Calculated properties

Formula	Space group	System	Method	Remark	Result
monoclinic InAl2B3Sb6	Cm	-	r2SCAN	-	average distance from Sb to its 3 nearest neighbors 2.462 Å
rhombohedral bismuth indate	R32	neutral bismuth-on-indium antisite defect (Bi_In), 30-site supercell, all Δμ = 0 relative to the elemental phases	PBEsol	-	formation energy E_f 0.89 eV
trigonal NiFe2	P-3m1	molybdenum-for-iron substitution (Mo_Fe), 1 of 18 replaced	LDA	doubtful	electronic DOS in a window of about ±0.4 eV centered on the Fermi energy 1.298 states/eV per atom; spin polarization P close to the Fermi level -47.16 %; net spin magnetization integrated over the cell 46.11 Bohr magnetons; maximum spin magnetic moment on a single atom 2.548 Bohr magnetons
hexagonal lanthana	P-3m1	(0001) facet, 18.1 Å thick film	PBEsol	-	avg. NN distance rNN 2.416 Å; geometric slab thickness excluding atomic radii 16.25 Å; closest atom–atom distance 2.337 Å